DFT results

DFT-PBEsol predicts that molybdenum phosphide (space group P-6m2) (WC structure, sheared on the (0001) plane in the [2-1-10] direction, all other stresses zero) (remark: not checked against measurements; in r2SCAN an instability sets in before the peak) has a critical engineering shear strain at the stress peak of 28 %.
DFT-r2SCAN gives calcium oxide (space group Fm-3m) (under (111)[11-2] shear, all other stress components relaxed) (remark: not checked against measurements; in r2SCAN an instability sets in before the peak) a critical engineering shear strain at the stress peak of 42 %.